Calculated properties

- SnSc₂BaO₆ in No. 155, under an applied pressure of 8 GPa: PBEsol V/N 12.5 Å3/atom
- RuHfPb₂O₆ in No. 123: PBEsol (remark: doubtful) V/N 13.0 Å3/atom